r2SCAN+rVV10 predicts that Hf1 Mg1 Ni1 Zn1 (F4̄3m) has a cell volume per atom of 15.5 Å^3/atom.